Computed values

When neutral antisite titanium on the hafnium sublattice (TiHf) in Hf2 O8 Ti1 Zr1 [I-42m, No. 121] (24-atom host supercell) is calculated with DFT (PBEsol), the mean outward shift of the defect site's first shell of neighbours is -0.162 Å and the largest shift of a host atom is 0.249 Å.
When neutral antisite molybdenum on the rhenium sublattice (MoRe) (site 2 of 2) in Mo1 O12 Re3 [P4/mmm, No. 123] (32-atom host supercell) is calculated with DFT (r2SCAN), the density of states within about 0.4 eV of the Fermi level is 0.185 states/eV per atom.
We ran RPBE on neutral antisite tin on the silicon sublattice (SnSi) in O4 Si1 Sn1 [Cmmm, No. 65] (in-plane biaxial strain of +1%, (001)-oriented ({001} in the tetragonal setting), supercell size 24 atoms, elemental reference states) (remark: doubtful: it includes the strain energy of another functional's geometry) and found that its formation energy is 4.33 eV.
When Al4 As1 Sb3 [P-43m, No. 215] is calculated with MACE-MPA-0 (machine-learned potential), the shear modulus (Hill average) is 26.69 GPa, the Young's modulus (Hill average) is 69.03 GPa, the highest zone-centre vibration of the computed cell is 301.6 cm⁻¹ and the energy of mixing from AlSb and AlAs in the F-43m structure is 23.81 meV/atom.
We ran DFT (PBE) on S2 Se2 Sn1 Ta1 [Pm, No. 6] and found that its density of states within about 0.2 eV of the Fermi level is 0.409 states/eV per atom.
We ran DFT (PBE) on the (100) face of Br1 Cl1 Ti1 [P4/nmm, No. 129] (slab thickness = 6.9 Å) and found that its surface energy is 0.18 J/m2.
When the (11-20) face of Co1 Cu1 Si4 [R-3m, No. 166] (slab thickness = 5.8 Å) is calculated with DFT (PBE) (remark: doubtful: it includes the strain energy of another functional's geometry), the surface energy is 1.18 J/m2.
We ran DFT (PBE) on the (001) face of rock-salt ScBi (slab thickness = 15.0 Å) (remark: doubtful: it includes the strain energy of another functional's geometry) and found that its surface energy is 0.44 J/m2.
We ran DFT (PBEsol) on Au substituting for Cu in KCuF3 [Pm-3m] (25% Au) and found that its density of states within about 0.4 eV of the Fermi level is 0.297 states/eV per atom.
We ran DFT (PBE) on a sulfur-on-nitrogen substitution (SN) in Mo1 N1 [P63/mmc, No. 194] (1 out of 16) and found that its density of states within about 0.4 eV of the Fermi level is 0.469 states/eV per atom.
When the (11-20) face of C4 Nb1 Zr3 [R-3m, No. 166] (slab thickness = 8.2 Å) is calculated with DFT (LDA), the density of states within about 0.2 eV of the Fermi level is 0.324 states/eV per atom.
We ran PET-OMAD-S (machine-learned potential) on neutral interstitial boron (B_i) in Au2 Ge1 Na2 Pb1 [Cm, No. 8] (24-atom supercell, referenced to the pure elements) and found that its formation energy is 2.03 eV.